La-Pt-Cd compound LaPt4Cd in No. 186; r²SCAN; formation energy: -0.79 eV per atom
Mn4AsCl5 in P-1; r2SCAN+U+rVV10; formation energy: -1.20 eV per atom
samarium indium telluride (SmIn4Te5) in No. 166; r²SCAN; formation energy: -0.68 eV per atom
Yb-Au-In compound YbAuIn2 in No. 63; GGA-PBE; formation energy: -0.51 eV per atom
hafnium tantalum tungsten boride (HfTaWB6) in No. 187; r²SCAN; formation energy: -0.60 eV per atom
Na-Au-In compound NaAuIn2 in No. 63; r²SCAN; formation energy: -0.38 eV per atom
lanthanum bismuth selenide (La3BiSe3) in No. 129; r2SCAN+rVV10; formation energy: -2.00 eV per atom
tungsten(III) chloride in No. 221; r2SCAN+U+rVV10; formation energy: -0.77 eV per atom
titanium chromium arsenide (Ti3Cr4As7) in No. 166; r²SCAN; formation energy: -0.68 eV per atom
K-Sr-Ga-Sn compound KSrGa2Sn2 in No. 194; r²SCAN; formation energy: -0.47 eV per atom
francium tin bromide (Fr3SnBr5) in No. 123; r2SCAN+rVV10; formation energy: -1.59 eV per atom
perovskite-type NdRh3B; r²SCAN; formation energy: -0.75 eV per atom
AlH3TeO6 in No. 173; r2SCAN+rVV10; formation energy: -1.58 eV per atom
LiSr(O2)3 in R-3; GGA-PBE; formation energy: -0.97 eV per atom
Gd2Ni3B6 in Cmmm; r²SCAN; formation energy: -0.56 eV per atom
(NH4)2NaInF6 in Fm-3m; r²SCAN; formation energy: -1.60 eV per atom
Li3NiGa2 in P3m1; r²SCAN; formation energy: -0.29 eV per atom
TlVCl2F in No. 63; r2SCAN+rVV10; formation energy: -1.90 eV per atom
hafnium vanadium fluoride (Hf2VF10) in No. 47; r2SCAN+U; formation energy: -3.76 eV per atom
potassium tetrabromozincate in No. 4; r2SCAN+rVV10; formation energy: -1.60 eV per atom
alpha-gadolinium sesquisulfide; r²SCAN; formation energy: -2.35 eV per atom
double perovskite Sr2SmNbO6; r²SCAN; formation energy: -3.33 eV per atom
manganese zirconium oxide (MnZrO3) in No. 161; r²SCAN; formation energy: -2.96 eV per atom
YbAuBi in P63mc; r2SCAN+rVV10; formation energy: -0.74 eV per atom